formula & space group & theory & result \\
\hline
GaAu2Mg4 & R-3m, #166 & r2SCAN & ε2^inter(3 eV) 4.7; ε2^inter(5 eV) 3.6 \\
CuAl & Pmma & r2SCAN & ε2^inter(0.5 eV) 56; ε2^inter(0.75 eV) 65; ε2^inter(1 eV) 41; ε2^inter(1.25 eV) 35; ε2^inter(1.5 eV) 38; ε2^inter(2 eV) 45 \\
Au2CaSrSb2 & P-3m1, #164 & r2SCAN+rVV10 & ε2^inter(3 eV) 13; ε2^inter(5 eV) 6.4 \\
TmCuSi & P63/mmc & r2SCAN & ε2^inter(0.5 eV) 6.1; ε2^inter(0.75 eV) 14; ε2^inter(1 eV) 60; ε2^inter(1.25 eV) 38; ε2^inter(1.5 eV) 23; ε2^inter(2 eV) 16 \\
Ag4LaCa2Sr & R-3m, #166 & r2SCAN & ε2^inter(0.5 eV) 89; ε2^inter(0.75 eV) 32; ε2^inter(1 eV) 14; ε2^inter(1.25 eV) 6.4; ε2^inter(1.5 eV) 4.1; ε2^inter(2 eV) 9.7 \\
Al12Cu7Ba2 & P-6, #174 & r2SCAN & ε2^inter(3 eV) 14; ε2^inter(5 eV) 4.9 \\
AuAgSe & P21, #4 & r2SCAN+rVV10 & ε2^inter(3 eV) 12; ε2^inter(5 eV) 7.5 \\
2H-NiAgO2 & P63/mmc, #194 & r2SCAN+U & ε2^inter(3 eV) 1.6; ε2^inter(5 eV) 9.0 \\
GaCuPtNi & Pmmm, #47 & r2SCAN & ε2^inter(3 eV) 12; ε2^inter(5 eV) 6.8 \\
Sc4SiPTe2 & P2/m, #10 & r2SCAN & ε2^inter(3 eV) 11; ε2^inter(5 eV) 8.3 \\
Hf4N3 & C2/m, #12 & r2SCAN & ε2^inter(0.5 eV) 29; ε2^inter(0.75 eV) 21; ε2^inter(1 eV) 18; ε2^inter(1.25 eV) 17; ε2^inter(1.5 eV) 15; ε2^inter(2 eV) 16 \\
HgPd4LiP & P4/mmm, #123 & r2SCAN & ε2^inter(0.5 eV) 70; ε2^inter(0.75 eV) 47; ε2^inter(1 eV) 33; ε2^inter(1.25 eV) 23; ε2^inter(1.5 eV) 23; ε2^inter(2 eV) 18 \\
Ni4Mg8Ca & I4/mmm, #139 & r2SCAN & ε2^inter(0.5 eV) 92; ε2^inter(0.75 eV) 41; ε2^inter(1 eV) 25; ε2^inter(1.25 eV) 19; ε2^inter(1.5 eV) 18; ε2^inter(2 eV) 17 \\
Pt2Pd6Sb & Immm, #71 & r2SCAN & ε2^inter(3 eV) 12; ε2^inter(5 eV) 6.0 \\
CuAg2GeTe4 & I-4, #82 & r2SCAN+rVV10 & ε2^inter(0.5 eV) 14; ε2^inter(0.75 eV) 12; ε2^inter(1 eV) 5.4; ε2^inter(1.25 eV) 6.5; ε2^inter(1.5 eV) 6.8; ε2^inter(2 eV) 5.1 \\
SnGaIn6 & P-1, #2 & r2SCAN & ε2^inter(0.5 eV) 98; ε2^inter(0.75 eV) 36; ε2^inter(1 eV) 27; ε2^inter(1.25 eV) 24; ε2^inter(1.5 eV) 34; ε2^inter(2 eV) 25 \\
SnRu4Y5 & P4/mmm, #123 & r2SCAN & ε2^inter(3 eV) 13; ε2^inter(5 eV) 8.0 \\
Y2ZnGa3 & Pmm2 & r2SCAN & ε2^inter(3 eV) 13; ε2^inter(5 eV) 9.4 \\
PdAuZn4 & C2/m & r2SCAN & ε2^inter(0.5 eV) 33; ε2^inter(0.75 eV) 21; ε2^inter(1 eV) 24; ε2^inter(1.25 eV) 20; ε2^inter(1.5 eV) 12; ε2^inter(2 eV) 11 \\
CaPd12Sn3 & P4/mmm & r2SCAN & ε2^inter(0.5 eV) 40; ε2^inter(0.75 eV) 37; ε2^inter(1 eV) 62; ε2^inter(1.25 eV) 46; ε2^inter(1.5 eV) 41; ε2^inter(2 eV) 28 \\
Zn3Pd & I4/mmm, #139 & r2SCAN & ε2^inter(0.5 eV) 34; ε2^inter(0.75 eV) 40; ε2^inter(1 eV) 22; ε2^inter(1.25 eV) 21; ε2^inter(1.5 eV) 19; ε2^inter(2 eV) 16 \\
Fe3V5 & P4/mmm, #123 & r2SCAN & ε2^inter(0.5 eV) 56; ε2^inter(0.75 eV) 62; ε2^inter(1 eV) 54; ε2^inter(1.25 eV) 42; ε2^inter(1.5 eV) 36; ε2^inter(2 eV) 27 \\
TiNbVW & F-43m & r2SCAN & ε2^inter(0.5 eV) 79; ε2^inter(0.75 eV) 48; ε2^inter(1 eV) 39; ε2^inter(1.25 eV) 30; ε2^inter(1.5 eV) 27; ε2^inter(2 eV) 22 \\
Y3SbAs2 & Immm, #71 & r2SCAN+rVV10 & ε2^inter(0.5 eV) 2.8; ε2^inter(0.75 eV) 2.3; ε2^inter(1 eV) 6.3; ε2^inter(1.25 eV) 12; ε2^inter(1.5 eV) 13; ε2^inter(2 eV) 10 \\